Computed values

Within B3LYP-D4/C-PCM, the first intermediate in the aqueous cleavage of the Si-N bond of Si(NH2)2-NH in the ring Si(NH2)2NH(SiH2NH)3 (a cluster model of silicon nitride) by H3PO4 (3 further explicit waters, etchant at 1 mol/L, associative path; at this point: adduct) is found to have a Si-N bond distance (bond to the leaving group) of 1.783 Å, a d(Si–O) of the new bond of 1.804 Å and an angle between the newly formed bond and the leaving-group bond of 94 degrees.
Within r2SCAN, vacancy-mediated cobalt diffusion in Al₃Ru₂ (I4/mmm) (replacing ruthenium, with a ruthenium-site vacancy as its partner) is found to have a q_Bader(Co) at the transition state of -1.96 e, a local magnetic moment on Co in the transition state of 0 μB, a defect relaxation volume in the saddle-point configuration of 0.0 Å3, a d_min(Co-Al) at the TS of 2.45 Å and a d_min(Co-Ru) at the TS of 3.01 Å.
Within HSE06, a cadmium–sulfur defect pair (Cd_{Ga}–S_{P}) in 3C-gallium monophosphide (charge-state-specific ground-state geometry) (remark: not checked against measurements) is found to have a ΔEf (q = 0) at a hydrostatic volume change ΔV/V0 = -1.5% of 77 meV, a ΔEf (q = 0) at a hydrostatic volume change ΔV/V0 = +1.5% of -76 meV, a formation energy relative to the unstrained crystal at -2% biaxial strain in the (001) plane, most stable orientation, defect charge 0 of 107 meV, a formation energy relative to the unstrained crystal at +2% biaxial strain in the (001) plane, most stable orientation, defect charge 0 of -126 meV, a change in defect formation energy at -1% strain under uniaxial stress along [110] for charge state 0, most favorable orientation of 24 meV and a change in defect formation energy at +1% strain under uniaxial stress along [110] for charge state 0, most favorable orientation of -33 meV.
Within r2SCAN-D4/SMD//B3LYP-D4, neutral aqueous hydrolysis of GeH₂(OH)–SGeH₃ (a cluster mimicking GeS₂) at the Ge–S bond (neat H₂O, associative path, 3 added explicit H₂O) (remark: this method missed its lab check; no saddle was found, so a constrained structure stands in for it) is found to have a free energy of the second transition state (Ge–S bond breaking) relative to the isolated reactants at 25 °C of 77.3 kJ/mol.